DFT results

LDA gives PtNiSi<sub>2</sub> (110) [P4mm] (9.2 Å slab) a surface energy of 1.0 J/m².

PBEsol predicts that TaNbN<sub>2</sub> (11-20) [P-6m2] (8.8 Å slab) has a surface energy of 3.3 J/m².

PBE+D3(BJ) gives ZnSnN<sub>2</sub> (100) [Pca2<sub>1</sub>] (8.9 Å slab) (remark: doubtful: it includes the strain energy of another functional's geometry) a surface energy of 1.4 J/m².

PET-OMat-S (machine-learned potential) gives the (001) surface of rock-salt YN [Fm-3m] (14.6 Å film) a surface energy of 1.0 J/m².

LDA gives SnS<sub>2</sub> (001) [Fd-3m] (10.5 Å slab) (remark: doubtful: it includes the strain energy of another functional's geometry) a surface energy of 0.5 J/m².

PET-OMAD-S (machine-learned potential) predicts that epsilon-Ag<sub>3</sub>Sn (100) [Pmmn] (9.8 Å slab) has a surface energy of 0.8 J/m².

MACE-MPA-0 (machine-learned potential) gives FePt<sub>2</sub>Ni<sub>2</sub> (10-11) [R-3m] (4.6 Å slab) a surface energy of 2.0 J/m².

PBEsol predicts that bct In (001) (18.3 Å slab) (remark: doubtful: it includes the strain energy of another functional's geometry) has a surface energy of 0.6 J/m². In the lab, In (I4/mmm) shows a mean surface energy of 0.63 J/m² (generally measured just below melting point).

PET-OMAD-S (machine-learned potential) gives the (001) surface of FeNiSi2 [P21] (13.4 Å film) a surface energy of 2.9 J/m².

rev-vdW-DF2 gives 3C-Ag (111) (9.4 Å slab) (remark: doubtful: it includes the strain energy of another functional's geometry) a surface energy of 1.0 J/m². In experiments on Ag (Fm-3m), the mean surface energy is 1.1 J/m² (at the melting point).

PBEsol predicts that rutile TiO<sub>2</sub> (110) [P4<sub>2</sub>/mnm] (9.7 Å slab) has a surface energy of 0.9 J/m². As measured, TiO2 (rutile, P42/mnm) has a mean surface energy of 2.2 J/m² (calorimetry).

MEAM (force field) predicts that the (001) surface of CoNi [Pmmn] (17.1 Å film) has a surface energy of 2.4 J/m².